ordered GeSe0.25S0.75 (P-1, triclinic), chromium at an interstitial site, an ordered alloy | HSE06 (remark: a lower state may be missing; a less sure level; this method missed its lab check on levels) | no-phonon line energy for electron trapping by the defect in charge state +2 1.04 eV | Franck–Condon relaxation energy on electron trapping by the +2 charge state 0.44 eV | E_em (radiative e⁻ capture, initial charge +2) 0.60 eV | emission bandwidth at 300 K for electron capture by a center of charge +2 0.36 eV
a-In–Ga–Zn–O with cation ratio In:Ga:Zn = 1:1:4, O atom (bonded to 1 In, 1 Ga and 2 Zn; 2.82 Å from the defect) at an O vacancy with one H 2.1 Å away (charge -1; as H on metal; the missing O was bonded to 1 Ga and 2 Zn; the metals nearest to the vacant site are Ga at 1.5 Å, Zn at 1.6 Å, Zn at 1.9 Å, Ga at 3.3 Å and Zn at 3.4 Å) | HSE06 on r2SCAN geometries (remark: such values missed their lab check; a learned potential made the glass; it may ionize in a larger cell; metals trap two of the electrons, and in HSE06 such forms are almost never as stable as charge +1) | ¹⁷O C_Q 3.42 MHz
Zr atom occupying an Hf site in amorphous Hf41Si11N48, mean over sites | PBEsol on r2SCAN geometries (remark: not checked against measurements; a learned potential made the glass; sites were chosen for an easy hop of the host's atom) | impurity–vacancy binding energy with a neighboring V_Hf (positive values mean attraction) 0.01 eV | migration energy for exchange with a neighbouring Hf vacancy 1.76 eV | ΔE_a vs Hf self-diffusion, vacancy hop (barrier difference − binding) -0.02 eV
LiRh3 (Imm2, orthorhombic) | RPBE (remark: not checked against measurements) | (ρ₀λ)_a, constant mean free path 4.86 ×10⁻¹⁶ Ω m² | ρλ along the b axis at constant λ 9.90 ×10⁻¹⁶ Ω m² | c-axis ρ₀λ figure of merit in the constant-mean-free-path approximation 7.18 ×10⁻¹⁶ Ω m² | (ρ₀λ)_avg, average over transport directions, constant mean free path 6.73 ×10⁻¹⁶ Ω m²